Computed values

formula	space group	functional	result
monoclinic AmNa<sub>2</sub>O<sub>3</sub>	C2/c	DFT-r2SCAN	absolute local spin moment on Am including SOC 4.45 μ_B; net spin magnetisation including spin-orbit coupling 4.84 μB per formula unit
cubic CoPdSnTi	F-43m	DFT-r2SCAN	absolute local spin moment on Co including SOC 1.64 μ_B
monoclinic K<sub>3</sub>O<sub>6</sub>PtSr<sub>2</sub>	C2/m	DFT-r2SCAN	absolute local spin moment on Pt including SOC 0.13 μ_B
LaRhPtP2	P4/nmm	DFT-r2SCAN	absolute local spin moment on Rh including SOC 0.39 μ_B
orthorhombic Fe<sub>3</sub>Ir	Pmmn	DFT-r2SCAN	absolute local spin moment on Fe including SOC 2.85 μ_B
rhombohedral I<sub>6</sub>MnRb<sub>2</sub>Sr	R-3	r2SCAN+U+rVV10	absolute local spin moment on Mn including SOC 4.63 μ_B
monoclinic Co(IO<sub>3</sub>)<sub>2</sub>·4H<sub>2</sub>O	P2<sub>1</sub>/c	r2SCAN+rVV10	absolute local spin moment on Co including SOC 2.57 μ_B; net spin magnetisation including spin-orbit coupling 3.00 μB per formula unit
orthorhombic I<sub>2</sub>ORu	Immm	r2SCAN+rVV10	absolute local spin moment on Ru including SOC 0.69 μ_B
orthorhombic BNU	Cmcm	DFT-r2SCAN	absolute local spin moment on U including SOC 1.32 μ_B
triclinic Br<sub>6</sub>PuRbSn	P1	r2SCAN+rVV10	absolute local spin moment on Pu including SOC 4.62 μ_B; net spin magnetisation including spin-orbit coupling 4.86 μB per formula unit
Hf2V3Fe	P63/mmc	DFT-r2SCAN	absolute local spin moment on V including SOC 0.63 μ_B; absolute local spin moment on Fe including SOC 1.75 μ_B
cubic AgLaSnY	F-43m	DFT-r2SCAN	absolute local spin moment on La including SOC 0.21 μ_B; absolute local spin moment on Y including SOC 0.26 μ_B; net spin magnetisation including spin-orbit coupling 0.93 μB per formula unit